Formula & Space group & System & Method & Result & measured \\
\hline
CaAuP & P63/mmc & - & GGA-PBE & formation energy -0.91 eV/atom & - \\
α-antimony telluride & - & - & rev-vdW-DF2 & magnetic moment 0.00 μB/atom & - \\
Hf3Sn2S8 & R-3m & - & GGA-PBE & volume 26.4 Å³/atom & - \\
GaRuO4 & I4_1md & - & r²SCAN & density 6.30 g/cm³; energy above competing phases 4 meV/atom; cohesive energy 4.88 eV/atom & - \\
octasulfur monoxide & P2_1 & - & r2SCAN+D4 & density 2.06 g/cm³; energy above competing phases 56 meV/atom & S8O (Pca21): density 2.13 g/cm³ \\
KNi2AlO6 & Cmcm & - & r2SCAN+rVV10 & formation energy -1.79 eV/atom & - \\
KRhF6 & R-3 & - & r2SCAN linear response & Curie-Weiss temperature by linear response -2 K & - \\
orthorhombic lithium thiogallate & - & gap: G0W0, wavelength: 589, thickness: 500 & r2SCAN+rVV10 with independent particles and G0W0's gap & spread of the onset of absorption between polarisations 0.18 eV; absorption coefficient at 589 nm 0.00 per μm; electronic permittivity by independent particles 4.38; Abbe number 27.4 & - \\